First-principles data

Task: estimate the PBEsol result for Pd at the Ni position (Pd_Ni) in NiAu3 (C2/m, no. 12) (1-in-8 replacement).
Answer: electronic DOS in a window of about ±0.4 eV centered on the Fermi energy 0.728 states/eV per atom

Task: estimate the rev-vdW-DF2 result for Hg substituting for Ga in ZrCu2Ga (Fm-3m) (1 in 8).
Answer: electronic DOS in a window of about ±0.4 eV centered on the Fermi energy 0.289 states/eV per atom

Task: estimate the SG4 result for a neutral Ni-site vacancy (V_Ni) (6-fold site) in PtNi5Se8 (I-4m2, no. 119) (calculated in a cell of 28 atoms).
Answer: electronic DOS in a window of about ±0.4 eV centered on the Fermi energy 0.628 states/eV per atom

Task: estimate the SOGGA11 result for Lu at the La position (Lu_La) (12-fold site) in La3PdCu3 (C2, no. 5) (1-in-15 replacement).
Answer: electronic DOS in a window of about ±0.4 eV centered on the Fermi energy 0.828 states/eV per atom